Calculated properties

r2SCAN+rVV10 run on clean Ru(0001) surface, reaction [C5H9O2]* + Ru(tmm)(CO)3 → [C5H9O2]Ru(tmm)(CO)2* + CO (Ru(tmm)(CO)3 = tricarbonyl(trimethylenemethane)ruthenium) at a full inhibitor layer of pivalic acid (bound by tBuCOOH → C5H9O2* + ½ H2; 3.8 per nm²), less one molecule per cell,, 1.57 nm² supercell (remark: not checked against measurements; the separated products may be too high) finished: ΔE_rxn (separated reactants → separated products) = 0.71 eV
RPBE//rev-vdW-DF2 run on reaction MoH2(Cp)* → MoH(Cp)* + H* on Mo(110) (remark: this method puts whole depositions too far uphill) finished: energy change of the surface reaction, each species adsorbed on its own = 0.46 eV